* melt-quenched amorphous InGaZnO4 (quench rate 270 K/ps), Zn atom (bonded to 4 O; 2.99 Å from the defect) at an O vacancy holding one H (charge -1; as H on metal; the missing O was bonded to 2 In and 1 Ga; nearest metals Zn at 1.7 Å, In at 2.0 Å, In at 2.5 Å, Zn at 3.0 Å and Ga at 3.5 Å): LAK on r2SCAN geometries (remark: such values missed their lab check; a learned potential made the glass; it may ionize in a larger cell; metals trap two of the electrons, and in HSE06 such forms are almost never as stable as charge +1) ⁶⁷Zn quadrupolar coupling constant C_Q 23.7 MHz